Simulation summary

PbSnI4 (P2/m); LDA (remark: doubtful: it includes the strain energy of another functional's geometry); energy of mixing from PbI2 and SnI2 in the P-3m1 structure 0.324 meV/atom